Within r2SCAN meta-GGA, zincblende AsB (+1% biaxial strain in the (110) plane) is found to have a strain energy per atom of 3.030 meV/atom and an avg. in-plane stress (+ = tension) of 3.560 GPa.